Calculated properties

We ran r²SCAN on Zn2Ag2GeSiTe6 [P21, #4] and found that its V/N is 31.0 A^3/atom.